Simulation summary

r2SCAN+rVV10 predicts that the reaction BH3(g) + H* → BH2* + H2(g) (exchange with a surface group; the two bonds swap partners) at a surface Si atom on Si(001)-(2×1):H at an in-plane strain of +1.5% (cell cross-section 2.44 nm² parallel to the surface) (remark: not checked against measurements) has an E_ads before reaction (negative = bound) of -0.87 eV, a net reaction energy including product desorption, from separated reactants to separated products of -0.09 eV, a reaction energy from separated reactants to adsorbed products, before desorption of -0.10 eV and a product desorption energy of 0.00 eV.
ωB97M-V//r2SCAN+rVV10 with a CCSD(T) cluster correction predicts that the reaction O-SiMe3* + N2O → O-SiMe2(OMe)* + N2 (oxidant's insertion; following O-H* + SiMe3(NMe2) → O-SiMe3* + HNMe2; the grafted Si is bonded to one O of the surface) on hydroxylated α-cristobalite SiO2(101) with 4.9 single silanols per nm² (cell cross-section 1.63 nm² parallel to the surface) (remark: not checked against measurements) has an E_ads before reaction (negative = bound) of -0.33 eV, a net reaction energy including product desorption, from separated reactants to separated products of -3.63 eV, a reaction energy from separated reactants to adsorbed products, before desorption of -3.79 eV and a product desorption energy of 0.16 eV.
HSE06-D3(BJ)//r2SCAN+rVV10 predicts that the reaction O-MoF5* + H2O → O-MoF4(OH)* + HF (co-reactant's ligand exchange; following O-H* + MoF6 → O-MoF5* + HF; the grafted Mo is bonded to two O of the surface) on hydroxylated monoclinic HfO2(-111) surface with terminal and bridging OH densities of 2.3 and 2.3 nm⁻², respectively (cell cross-section 1.31 nm² parallel to the surface) (remark: not checked against measurements; the reference surface relaxed to a lower form) has an E_ads before reaction (negative = bound) of -1.40 eV, a net reaction energy including product desorption, from separated reactants to separated products of 0.24 eV, an overall reaction energy at the best site found, separated reactants to separated products of 0.19 eV, a reaction energy from separated reactants to adsorbed products, before desorption of -0.43 eV and a product desorption energy of 0.67 eV.
rev-vdW-DF2//r2SCAN+rVV10 predicts that the etch step (*Ge)(*GeH)(*Si)SiH + H2O(g) → (*Ge)(*GeH)(*Si)Si(OH) + H2(g) (H2O replacing H) on 2×1-reconstructed Si0.5Ge0.5(100) surface, one H per dimer atom (initial first coordination shell of one Si: H, Si, Ge and Ge at 1.49, 2.36, 2.40 and 2.45 Å respectively, in-plane cell area 1.22 nm²) (remark: not checked against measurements; one random arrangement of the alloy) has an E_ads before reaction (negative = bound) of -0.21 eV, a reaction energy ΔE = E(separated products) − E(separated reactants) of -0.60 eV, a reaction energy from the separated reactants to the adsorbed products, before desorption of -0.67 eV and an E_des of the gaseous product of 0.07 eV.
HSE06-D3(BJ)//r2SCAN+rVV10 predicts that the ligand transfer F* + AlCl(CH3)2 → CH3* + AlFCl(CH3), which hands CH3 to the added Hf atom (originally bonded to 6 F) on HfF4(100) + 1 HfF4 unit (simulation cell with a 1.52 nm² cross-section parallel to the surface) (remark: not checked against measurements) has an E_ads before reaction (negative = bound) of -1.80 eV, a reaction energy ΔE = E(separated products) − E(separated reactants) of 0.34 eV, a reaction energy from the separated reactants to the adsorbed products, before desorption of -1.15 eV and an E_des of the gaseous product of 1.49 eV.
HSE06-D3(BJ)//r2SCAN+rVV10 with a CCSD(T) cluster correction gives the etch step (*N)2SiF2 + HF(g) → (*N)SiF3 + *NH (HF breaking the Si-N back bond; once the site has reacted with 1 HF; the site also has a dative bond to *NH2) on β-Si3N4(0001) with 6.0 F and 6.0 NH per nm² (1.50 nm² cell) (remark: not checked against measurements; a lower adsorbed state, with the proton already passed, may exist) an adsorption energy E_ads before reaction (negative = exothermic) of -0.29 eV.